First-principles data

Gd3AlC (Pm-3m), -2.4% biaxial strain in the (001) plane by HSEsol => volume 22.8 Å³ per atom